crystal & system & method & remark & adsorption energy per H$_2$O relative to the bare film (negative if favorable) [eV] \\
\hline
unsupported 6-cation-layer (001) slab cleaved from ferroelectric o-ZrO$_2$ (Pca21) & polar c axis, 2 H$_2$O adsorbed on each surface per 27 Å² cell, surfaces labeled by the as-cut polarization & HSE06 on r2SCAN+rVV10 geometries & the same calculation in r2SCAN+rVV10 missed its lab check; the film left that phase as it relaxed, and what it became depends on the search; rough, as the bare film leaves this phase & -1.349 \\
slab model of the tetragonal HfO$_2$ (100) surface (P42/nmc, free-standing, 8 cation layers) & indexing cell 3.6 Å × 3.6 Å × 5.2 Å, H$_2$O uptake of 1 per 37 Å² per side & one-shot HSE06 on r2SCAN+rVV10 orbitals and geometries & the same calculation in r2SCAN+rVV10 missed its lab check; it may have no barrier to the lower form; rough, as the bare film leaves this phase; only metastable & -1.249 \\
unsupported 6-cation-layer (001) slab cleaved from ferroelectric o-Hf$_{0.5}$Zr$_{0.5}$O$_2$ (Pca21) & polar axis along c, alternating Hf/Zr layers, uptake of 4 H$_2$O per 26 Å² on each face, face polarity labels taken from the as-cut slab & one-shot HSE06 on r2SCAN+rVV10 orbitals and geometries & the same calculation in r2SCAN+rVV10 missed its lab check; the film left that phase as it relaxed, and what it became depends on the search; rough, as the bare film leaves this phase & -0.915 \\